Computed values

Y3PtAl3Ge2 (P-62m) was studied in r2SCAN meta-GGA, where its mean atoms-in-molecules (AIM) basin volume for Y equals 15.7 Å^3, its mean atoms-in-molecules (AIM) basin volume for Pt equals 36.1 Å^3, its mean atoms-in-molecules (AIM) basin volume for Al equals 11.4 Å^3 and its mean atoms-in-molecules (AIM) basin volume for Ge equals 30.2 Å^3.
Mn3Cr2Te8 (manganese chromium telluride) (P-3m1, No. 164) was studied in r2SCAN+rVV10, where its bulk resistivity times mean free path along the axis where the product is largest equals 52.4 ×10⁻¹⁶ Ω m² and its transport spin polarization equals 74 %.
Within r2SCAN+rVV10, CrTaTe4 (chromium tantalum telluride) (C2/m, No. 12) is found to have an unscreened plasma frequency of 1.55 eV, an rms band velocity at the Fermi level of 4.74 ×10⁵ m/s, a ρ·λ of 105 ×10⁻¹⁶ Ω m², a smallest principal plasma frequency of 0.23 eV, a maximum plasma energy ħω_p of 2.25 eV and a resistivity × MFP along the best axis of 52.8 ×10⁻¹⁶ Ω m².
Within r2SCAN+rVV10, Rb2CrVS4 (C2/c) is found to have an energy separation to the next valence band of the same spin of 0.00 eV.
the La-Ni-Rh-Zn compound La2NiRhZn4 (Amm2, No. 38) was studied in r2SCAN meta-GGA, where its average interband dielectric loss factor ε″ over the 800–2500 nm band equals 31.
MnICl (P21/c, No. 14) was studied in r2SCAN+U+rVV10, where its in-plane me* equals 1.1 m₀, its electron effective mass mn* (density of states) equals 4.8 m₀, its effective conduction band density of states (300 K) equals 2.6e+20 per cm³, its CB1–CB2 separation within the CBM spin channel equals 0.00 eV, its hole mass equals 2.7 m₀ and its intralayer hole effective mass equals 1.8 m₀.
C26H32N2O8 (P-1) was studied in r2SCAN+rVV10 shifted to the HSE06 gap, where its n (λ = 589 nm, E at 36° to b) equals 1.62, its refractive index n at 32° from [100] (λ = 589 nm) equals 1.69 and its n(589 nm) at 51° from c equals 1.79.
the Ca-Zn-Ga-Al compound Ca2Zn3Ga4Al (P-4m2, No. 115) was studied in r2SCAN meta-GGA, where its λ_dip (reflectance) equals 480 nm and its reflectivity at the dip equals 53 %.